Formula & System & Method & Remark & Result \\
\hline
free pair of neutral iron and molybdenum atoms & lowest state identified, spin-unrestricted SCF & scalar-relativistic r²SCAN & spin-contaminated, so the true ground state's may differ & N↑ − N↓ at 1.1 Å separation 0.00; N↑ − N↓ at 1.2 Å separation 2; N↑ − N↓ at 1.3 Å separation 2; N↑ − N↓ at 1.4 Å separation 2; N↑ − N↓ at 1.8 Å separation 2; N↑ − N↓ at 2 Å separation 2 \\
the reaction Ni(CH2CHCH2)2* → Ni(CH2CHCH2)* + CH2CHCH2* on Ni-terminated δ-Ni2Si(100) (axes b < a < c) & - & harmonic transition-state theory on rev-vdW-DF2 & this method missed its lab check on barriers & log10 of the forward rate constant in s⁻¹ at 200 °C 11.5; log10 of the forward rate constant in s⁻¹ at 300 °C 11.8; log10 of the forward rate constant in s⁻¹ at 400 °C 12.0; log10(k_rev/s⁻¹) at 300 °C, per site at unit coverages 6.7; log10 of the reaction probability per incident gas molecule at 300 °C 0.0 \\